InRhO₃ in Pnma; G0W0 with the Wannier-Mott model (from r²SCAN) (remark: with the binding by the Wannier-Mott model); theoretical G0W0+BSE optical gap 1.41 eV; lowest direct exciton energy (G0W0+BSE) 1.41 eV
PuTe₃ in Cmcm; r²SCAN+rVV10; exfoliation energy (E_exf) 22.83 meV/Å^2
α-sodium aluminate in R3̄m; r²SCAN+rVV10; enthalpy of formation -2.84 eV per atom; vs measured: NaAlO2 (Pna21): formation enthalpy -273 kcal/mol (298 K)
calcium ferrite-type CaAl₂O₄ in Pnma; the study of doping limits (r²SCAN, against HSE06's band edges); lowest Fermi level attainable by p-type doping, referenced to the VBM 0.83 eV
LaGdAl₄ in F4̄3m; DFT (r2SCAN); average volume per atom 21.5 A^3/atom
CaAg₂ in P6₃/mmc, V_Ca⁰ center; DFT (r2SCAN); vacancy-induced change in total magnetic moment 0.00 μB
Sc₃Zr₂In₃ in Immm; DFT (r2SCAN) (remark: the magnetic order is undecided); magnetic moment 0.00 Bohr magnetons per atom
CeMo₂Si₂C in P4/mmm; DFT (r2SCAN); largest local moment 0.70 μB; net magnetization 0.00 T; magnitude of the spin polarisation of the Fermi-level density of states 0.00 %; energy of the lowest non-ferromagnetic order relative to the ferromagnetic state -29 meV per magnetic atom
Ba₄Sn₁₁NbO₁₆ in Pm; DFT (r2SCAN); crystal density 5.87 g/cm3; energy relative to competing phases 168 meV atom⁻¹; cohesive energy Ec 4.84 eV per atom
V5B6 in Cmmm; DFT (r2SCAN); enthalpy of formation -0.89 eV per atom
Ag₂Nb₄O₁₁ in Cc; DFT (r2SCAN); enthalpy of formation -2.42 eV per atom
epsilon-bismuth oxide, Liᵢ center; a hydrogen-like model (on r²SCAN's band mass) (remark: a hydrogen-like estimate); donor level below the CBM 0.01 eV; depth of the defect's deepest level from the nearer band edge 0.01 eV